formula	space group	system	theory	workfunction [eV]
ZnCrTe2 (zinc chromium telluride)	I-42d, #122	(102)-oriented surface	r²SCAN	5.02
nevskite (bismuth monoselenide)	P-3m1, #164	(0001)-oriented surface	r²SCAN+rVV10	4.90
Al2Fe2SiB6	Cmmm, #65	(041)-oriented surface	PBEsol	4.86
Co5Ge2B	I4/mcm	(100) surface	r²SCAN	4.82
Ti-V-Tc compound Ti2VTc	Fm-3m, #225	(110)-oriented surface	r²SCAN	4.45
Mg-Hg compound MgHg2	P6_222, #180	(0001)-oriented surface	r²SCAN	3.92
ZrNb2SnH6	I4/mmm	(109) surface	r²SCAN	4.14
Mo6OsGe	Pm-3	(110) surface	r²SCAN	4.24
LiZrTe2 (lithium zirconium telluride)	P-3m1, #164	(01-12)-oriented surface	r²SCAN+D4	3.87
Ti-Al compound TiAl5	P6_322, #182	(11-20)-oriented surface	r²SCAN	4.09
ordered Ba0.5Ca0.5N2	C2/m, #12	(110)-oriented surface	LDA	2.33
CsAu2	Immm	(015) surface	r²SCAN+rVV10	2.85